Simulation summary

AM05 run on Ni₂AuFe [No. 51] finished: DOS within ~0.2 eV of E_F = 1.001 states/eV per atom, spin polarization near the Fermi level = -67.11 %, largest on-site spin moment = 2.950 Bohr magnetons